Calculated properties

CH3CH2SH on clean Ru(0001) (intact molecule, surface coverage 0.99 nm^-2) was studied in vdW-DF2 (remark: at best metastable, as a reacted form is lower in r2SCAN+rVV10), where its shortest bond from adsorbate S to surface Ru equals 2.44 Å.